Computed values

r²SCAN run on hexagonal IrLa₆Ge₂ (P-62m) finished: real part of the dielectric function at 633 nm = -1.4, ε″(633 nm) = 17
r²SCAN run on Ca2AgZn3 (Fmmm) finished: real part of the dielectric function at 633 nm = -13, ε″(633 nm) = 7.1
r²SCAN run on hexagonal TaTi₂B₆ (P6/mmm) finished: real part of the dielectric function at 633 nm = 0.42, ε″(633 nm) = 19
r²SCAN run on rhombohedral CdCaTl₄O₈ (R3m) finished: real part of the dielectric function at 633 nm = 5.7, ε″(633 nm) = 3.0
r²SCAN run on Mn2RuIr (P4/mmm) finished: real part of the dielectric function at 633 nm = 8.5, ε″(633 nm) = 42
r²SCAN run on tetragonal Zr₂CN (P4/mmm) finished: real part of the dielectric function at 633 nm = -1.8, ε″(633 nm) = 4.1
r²SCAN run on Mg8RuZn2 (C2/m) finished: real part of the dielectric function at 633 nm = -14, ε″(633 nm) = 25
r²SCAN run on α-titanium finished: real part of the dielectric function at 633 nm = -1.1, ε″(633 nm) = 32
r²SCAN run on BaPdGa3 (I4mm) finished: real part of the dielectric function at 633 nm = -13, ε″(633 nm) = 14
r²SCAN run on orthorhombic Ga₃IrSr₄ (Pmm2) finished: real part of the dielectric function at 633 nm = 0.05, ε″(633 nm) = 12
r²SCAN run on tetragonal InAgHf₂ (P4/mmm) finished: real part of the dielectric function at 633 nm = -4.9, ε″(633 nm) = 13
r²SCAN run on Ta3C2 (R-3c) finished: real part of the dielectric function at 633 nm = 7.0, ε″(633 nm) = 22